Calculations on ScOF in I4/mmm with HSE06 yield a formation energy of -3.91 eV/atom.